DFT results

Task: estimate the HSE06+SOC result for holes in ZnAlSbTe [R3m].
Answer: Seebeck coefficient at 900 K (doping 1e+18 per cm³) 591 μV/K, Seebeck coefficient at 900 K (doping 1e+19 per cm³) 395 μV/K, Seebeck coefficient at 900 K (doping 1e+20 per cm³) 212 μV/K and Seebeck coefficient at 900 K (doping 1e+21 per cm³) 79 μV/K

Task: estimate the HSE06+SOC result for conduction electrons in orthorhombic InVO4.
Answer: Seebeck coefficient at 900 K (doping 1e+18 per cm³) -796 μV/K, Seebeck coefficient at 900 K (doping 1e+19 per cm³) -598 μV/K, Seebeck coefficient at 900 K (doping 1e+20 per cm³) -400 μV/K and Seebeck coefficient at 900 K (doping 1e+21 per cm³) -208 μV/K

Task: estimate the r2SCAN+SOC result for hole transport in SrSn3Te4 [P4/mmm, tetragonal] (remark: The undoped crystal's own electrons and holes change the coefficient by 10 μV/K or more up to 10¹⁸ per cm³ at 600 K and up to 10¹⁹ at 900 K, and the second set's often at heavier doping and lower temperature too. Those values hang on the gap, and on giving electrons and holes the same relaxation time. r2SCAN usually makes a gap too narrow. HSE06 gives these bands a gap of 0.29 eV).
Answer: Seebeck coefficient at 900 K (doping 1e+18 per cm³) 86 μV/K, Seebeck coefficient at 900 K (doping 1e+19 per cm³) 200 μV/K, Seebeck coefficient at 900 K (doping 1e+20 per cm³) 179 μV/K and Seebeck coefficient at 900 K (doping 1e+21 per cm³) 80 μV/K

Task: estimate the r2SCAN+SOC result for electrons in Ni3InN [Pm-3m] (remark: The undoped crystal's own electrons and holes change the coefficient by 10 μV/K or more up to 10²¹ per cm³ at 300 K, up to 10²¹ at 600 K and up to 10²¹ at 900 K, and the second set's often at heavier doping and lower temperature too. Those values, of which some even have their sign reversed, hang on the overlap, and on giving electrons and holes the same relaxation time. r2SCAN can close a real gap. HSE06 gives these bands no gap).
Answer: Seebeck coefficient at 900 K (doping 1e+18 per cm³) 12 μV/K, Seebeck coefficient at 900 K (doping 1e+19 per cm³) 12 μV/K, Seebeck coefficient at 900 K (doping 1e+20 per cm³) 11 μV/K and Seebeck coefficient at 900 K (doping 1e+21 per cm³) 7 μV/K

Task: estimate the r2SCAN+SOC result for hole transport in Ba3Te4O11 [P-1, triclinic] (remark: The holes are so heavy that they may hop rather than move in bands, which the calculation assumes).
Answer: Seebeck coefficient at 900 K (doping 1e+18 per cm³) 770 μV/K, Seebeck coefficient at 900 K (doping 1e+19 per cm³) 572 μV/K, Seebeck coefficient at 900 K (doping 1e+20 per cm³) 373 μV/K and Seebeck coefficient at 900 K (doping 1e+21 per cm³) 168 μV/K

Q: What does r2SCAN+SOC give for electrons in Cu2MgTiSe4 [I-42m] (remark: The undoped crystal's own electrons and holes change the coefficient by 10 μV/K or more up to 10¹⁹ per cm³ at 900 K, and the second set's often at heavier doping and lower temperature too. Those values hang on the gap, and on giving electrons and holes the same relaxation time. r2SCAN usually makes a gap too narrow. HSE06 gives these bands a gap of 1.71 eV)?
A: The Seebeck coefficient at 900 K (doping 1e+18 per cm³) is -164 μV/K, the Seebeck coefficient at 900 K (doping 1e+19 per cm³) is -467 μV/K, the Seebeck coefficient at 900 K (doping 1e+20 per cm³) is -330 μV/K and the Seebeck coefficient at 900 K (doping 1e+21 per cm³) is -156 μV/K.

Q: What does HSE06+SOC give for electrons in BeCdSn2As4 [I-42m]?
A: The Seebeck coefficient at 900 K (doping 1e+18 per cm³) is -354 μV/K, the Seebeck coefficient at 900 K (doping 1e+19 per cm³) is -282 μV/K and the Seebeck coefficient at 900 K (doping 1e+20 per cm³) is -122 μV/K.

Q: What does r2SCAN+SOC give for conduction electrons in BaAu2 [P6/mmm, hexagonal] (remark: The undoped crystal's own electrons and holes change the coefficient by 10 μV/K or more up to 10²¹ per cm³ at 300 K, up to 10²¹ at 600 K and up to 10²¹ at 900 K, and the second set's often at heavier doping and lower temperature too. Those values hang on the overlap, and on giving electrons and holes the same relaxation time. r2SCAN can close a real gap. HSE06 gives these bands no gap)?
A: The Seebeck coefficient at 900 K (doping 1e+18 per cm³) is -17 μV/K, the Seebeck coefficient at 900 K (doping 1e+19 per cm³) is -17 μV/K, the Seebeck coefficient at 900 K (doping 1e+20 per cm³) is -17 μV/K and the Seebeck coefficient at 900 K (doping 1e+21 per cm³) is -16 μV/K.

Task: estimate the r2SCAN+SOC result for conduction electrons in SnSiF6 [Fm-3m, cubic].
Answer: Seebeck coefficient at 900 K (doping 1e+18 per cm³) -727 μV/K, Seebeck coefficient at 900 K (doping 1e+19 per cm³) -528 μV/K, Seebeck coefficient at 900 K (doping 1e+20 per cm³) -332 μV/K and Seebeck coefficient at 900 K (doping 1e+21 per cm³) -145 μV/K

Q: What does r2SCAN+SOC give for holes in BaPd2P2 [P4/mmm] (remark: The undoped crystal's own electrons and holes change the coefficient by 10 μV/K or more up to 10²¹ per cm³ at 300 K, up to 10²¹ at 600 K and up to 10²¹ at 900 K, and the second set's often at heavier doping and lower temperature too. Those values, of which some even have their sign reversed, hang on the overlap, and on giving electrons and holes the same relaxation time. r2SCAN can close a real gap)?
A: The Seebeck coefficient at 900 K (doping 1e+18 per cm³) is -7 μV/K, the Seebeck coefficient at 900 K (doping 1e+19 per cm³) is -7 μV/K, the Seebeck coefficient at 900 K (doping 1e+20 per cm³) is -7 μV/K and the Seebeck coefficient at 900 K (doping 1e+21 per cm³) is -12 μV/K.

Q: What does r2SCAN+SOC give for conduction electrons in Mg5CdO6 [C2/m, monoclinic]?
A: The Seebeck coefficient at 900 K (doping 1e+18 per cm³) is -500 μV/K, the Seebeck coefficient at 900 K (doping 1e+19 per cm³) is -304 μV/K and the Seebeck coefficient at 900 K (doping 1e+20 per cm³) is -130 μV/K.

Q: What does HSE06+SOC give for hole transport in Sc3OsC4 [C2/m, monoclinic]?
A: The Seebeck coefficient at 900 K (doping 1e+18 per cm³) is 30 μV/K, the Seebeck coefficient at 900 K (doping 1e+19 per cm³) is 30 μV/K, the Seebeck coefficient at 900 K (doping 1e+20 per cm³) is 30 μV/K and the Seebeck coefficient at 900 K (doping 1e+21 per cm³) is 31 μV/K.

Q: What does HSE06+SOC give for hole transport in trirutile ZnTa2O6?
A: The Seebeck coefficient at 900 K (doping 1e+18 per cm³) is 755 μV/K, the Seebeck coefficient at 900 K (doping 1e+19 per cm³) is 557 μV/K, the Seebeck coefficient at 900 K (doping 1e+20 per cm³) is 362 μV/K and the Seebeck coefficient at 900 K (doping 1e+21 per cm³) is 187 μV/K.

Task: estimate the HSE06+SOC result for holes in Ta9VO25 [I-4] (remark: The holes are so heavy that they may hop rather than move in bands, which the calculation assumes).
Answer: Seebeck coefficient at 900 K (doping 1e+18 per cm³) 830 μV/K, Seebeck coefficient at 900 K (doping 1e+19 per cm³) 631 μV/K, Seebeck coefficient at 900 K (doping 1e+20 per cm³) 434 μV/K and Seebeck coefficient at 900 K (doping 1e+21 per cm³) 240 μV/K

Task: estimate the r2SCAN+SOC result for conduction electrons in AgMgGaTe3 [Cm, monoclinic] (remark: The undoped crystal's own electrons and holes change the coefficient by 10 μV/K or more up to 10¹⁸ per cm³ at 600 K and up to 10¹⁹ at 900 K, and the second set's often at heavier doping and lower temperature too. Those values hang on the gap, and on giving electrons and holes the same relaxation time. r2SCAN usually makes a gap too narrow. HSE06 gives these bands a gap of 0.97 eV).
Answer: Seebeck coefficient at 900 K (doping 1e+18 per cm³) -221 μV/K, Seebeck coefficient at 900 K (doping 1e+19 per cm³) -359 μV/K, Seebeck coefficient at 900 K (doping 1e+20 per cm³) -207 μV/K and Seebeck coefficient at 900 K (doping 1e+21 per cm³) -59 μV/K

Q: What does HSE06+SOC give for electrons in Lu2ZnO4 [C2/m]?
A: The Seebeck coefficient at 900 K (doping 1e+18 per cm³) is -546 μV/K, the Seebeck coefficient at 900 K (doping 1e+19 per cm³) is -350 μV/K and the Seebeck coefficient at 900 K (doping 1e+20 per cm³) is -166 μV/K.

Q: What does HSE06+SOC give for holes in KSc2F7 [Cmmm] (remark: The holes are so heavy that they may hop rather than move in bands, which the calculation assumes)?
A: The Seebeck coefficient at 900 K (doping 1e+18 per cm³) is 913 μV/K, the Seebeck coefficient at 900 K (doping 1e+19 per cm³) is 714 μV/K, the Seebeck coefficient at 900 K (doping 1e+20 per cm³) is 516 μV/K and the Seebeck coefficient at 900 K (doping 1e+21 per cm³) is 318 μV/K.

Q: What does HSE06+SOC give for conduction electrons in GeS [P4/nmm, tetragonal]?
A: The Seebeck coefficient at 900 K (doping 1e+18 per cm³) is -696 μV/K, the Seebeck coefficient at 900 K (doping 1e+19 per cm³) is -519 μV/K, the Seebeck coefficient at 900 K (doping 1e+20 per cm³) is -329 μV/K and the Seebeck coefficient at 900 K (doping 1e+21 per cm³) is -163 μV/K.

Q: What does HSE06+SOC give for holes in SrSeO3 [Pnma]?
A: The Seebeck coefficient at 900 K (doping 1e+18 per cm³) is 813 μV/K, the Seebeck coefficient at 900 K (doping 1e+19 per cm³) is 615 μV/K, the Seebeck coefficient at 900 K (doping 1e+20 per cm³) is 416 μV/K and the Seebeck coefficient at 900 K (doping 1e+21 per cm³) is 218 μV/K.

Q: What does r2SCAN+SOC give for holes in CsLuCdTe3 [Cmcm]?
A: The Seebeck coefficient at 900 K (doping 1e+18 per cm³) is 584 μV/K, the Seebeck coefficient at 900 K (doping 1e+19 per cm³) is 387 μV/K, the Seebeck coefficient at 900 K (doping 1e+20 per cm³) is 202 μV/K and the Seebeck coefficient at 900 K (doping 1e+21 per cm³) is 64 μV/K.

Q: What does r2SCAN+SOC give for hole transport in SrCaSn [Pnma, orthorhombic] (remark: The undoped crystal's own electrons and holes change the coefficient by 10 μV/K or more up to 10¹⁸ per cm³ at 600 K and up to 10¹⁹ at 900 K, and the second set's often at heavier doping and lower temperature too. Those values, of which some even have their sign reversed, hang on the gap, and on giving electrons and holes the same relaxation time. r2SCAN usually makes a gap too narrow. HSE06 gives these bands a gap of 0.64 eV)?
A: The Seebeck coefficient at 900 K (doping 1e+18 per cm³) is -175 μV/K, the Seebeck coefficient at 900 K (doping 1e+19 per cm³) is 249 μV/K, the Seebeck coefficient at 900 K (doping 1e+20 per cm³) is 264 μV/K and the Seebeck coefficient at 900 K (doping 1e+21 per cm³) is 118 μV/K.

Task: estimate the r2SCAN+SOC result for conduction electrons in CuGaTeSe [I2_12_12_1, orthorhombic] (remark: The undoped crystal's own electrons and holes change the coefficient by 10 μV/K or more up to 10¹⁸ per cm³ at 900 K, and the second set's often at heavier doping and lower temperature too. Those values hang on the gap, and on giving electrons and holes the same relaxation time. r2SCAN usually makes a gap too narrow. HSE06 gives these bands a gap of 1.09 eV).
Answer: Seebeck coefficient at 900 K (doping 1e+18 per cm³) -253 μV/K, Seebeck coefficient at 900 K (doping 1e+19 per cm³) -217 μV/K and Seebeck coefficient at 900 K (doping 1e+20 per cm³) -140 μV/K

Q: What does HSE06+SOC give for hole transport in RbGaH2AsO4F3 [C2/c, monoclinic] (remark: The holes are so heavy that they may hop rather than move in bands, which the calculation assumes)?
A: The Seebeck coefficient at 900 K (doping 1e+18 per cm³) is 869 μV/K, the Seebeck coefficient at 900 K (doping 1e+19 per cm³) is 671 μV/K, the Seebeck coefficient at 900 K (doping 1e+20 per cm³) is 473 μV/K and the Seebeck coefficient at 900 K (doping 1e+21 per cm³) is 274 μV/K.

Q: What does r2SCAN+SOC give for conduction electrons in Sn6SiO8 [P6_3mc, hexagonal]?
A: The Seebeck coefficient at 900 K (doping 1e+18 per cm³) is -648 μV/K, the Seebeck coefficient at 900 K (doping 1e+19 per cm³) is -450 μV/K, the Seebeck coefficient at 900 K (doping 1e+20 per cm³) is -254 μV/K and the Seebeck coefficient at 900 K (doping 1e+21 per cm³) is -70 μV/K.

Q: What does r2SCAN+SOC give for hole transport in Ba2MgAsP [Cmc2_1, orthorhombic]?
A: The Seebeck coefficient at 900 K (doping 1e+18 per cm³) is 682 μV/K, the Seebeck coefficient at 900 K (doping 1e+19 per cm³) is 490 μV/K, the Seebeck coefficient at 900 K (doping 1e+20 per cm³) is 299 μV/K and the Seebeck coefficient at 900 K (doping 1e+21 per cm³) is 135 μV/K.

Task: estimate the r2SCAN+U+SOC result for hole transport in La4NiO8 [Cmmm, orthorhombic] (remark: The undoped crystal's own electrons and holes change the coefficient by 10 μV/K or more up to 10¹⁹ per cm³ at 900 K, and the second set's often at heavier doping and lower temperature too. Those values hang on the gap, and on giving electrons and holes the same relaxation time. HSE06 gives these bands a gap of 2.18 eV).
Answer: Seebeck coefficient at 900 K (doping 1e+18 per cm³) 254 μV/K, Seebeck coefficient at 900 K (doping 1e+19 per cm³) 589 μV/K, Seebeck coefficient at 900 K (doping 1e+20 per cm³) 424 μV/K and Seebeck coefficient at 900 K (doping 1e+21 per cm³) 224 μV/K

Q: What does HSE06+SOC give for conduction electrons in Bi2Sn2Se5 [P-3m1, trigonal]?
A: The Seebeck coefficient at 900 K (doping 1e+18 per cm³) is 87 μV/K, the Seebeck coefficient at 900 K (doping 1e+19 per cm³) is 57 μV/K and the Seebeck coefficient at 900 K (doping 1e+20 per cm³) is -106 μV/K.

Q: What does HSE06+SOC give for conduction electrons in C16H11Cl4CsO6 [P-1, triclinic]?
A: The Seebeck coefficient at 900 K (doping 1e+18 per cm³) is -747 μV/K, the Seebeck coefficient at 900 K (doping 1e+19 per cm³) is -548 μV/K, the Seebeck coefficient at 900 K (doping 1e+20 per cm³) is -350 μV/K and the Seebeck coefficient at 900 K (doping 1e+21 per cm³) is -149 μV/K.

Task: estimate the HSE06+SOC result for hole transport in CaAg2S2 [P-3m1, trigonal].
Answer: Seebeck coefficient at 900 K (doping 1e+18 per cm³) 754 μV/K, Seebeck coefficient at 900 K (doping 1e+19 per cm³) 556 μV/K, Seebeck coefficient at 900 K (doping 1e+20 per cm³) 359 μV/K and Seebeck coefficient at 900 K (doping 1e+21 per cm³) 174 μV/K

Task: estimate the HSE06+SOC result for conduction electrons in black As.
Answer: Seebeck coefficient at 900 K (doping 1e+18 per cm³) -123 μV/K, Seebeck coefficient at 900 K (doping 1e+19 per cm³) -246 μV/K, Seebeck coefficient at 900 K (doping 1e+20 per cm³) -190 μV/K and Seebeck coefficient at 900 K (doping 1e+21 per cm³) -96 μV/K

Task: estimate the HSE06 result for conduction electrons in double perovskite Ba2HoSbO6.
Answer: Seebeck coefficient at 900 K (doping 1e+18 per cm³) -520 μV/K, Seebeck coefficient at 900 K (doping 1e+19 per cm³) -325 μV/K and Seebeck coefficient at 900 K (doping 1e+20 per cm³) -156 μV/K

Q: What does HSE06+SOC give for hole transport in MgZnSe2 [Pmn2_1, orthorhombic]?
A: The Seebeck coefficient at 900 K (doping 1e+18 per cm³) is 700 μV/K, the Seebeck coefficient at 900 K (doping 1e+19 per cm³) is 502 μV/K, the Seebeck coefficient at 900 K (doping 1e+20 per cm³) is 308 μV/K and the Seebeck coefficient at 900 K (doping 1e+21 per cm³) is 138 μV/K.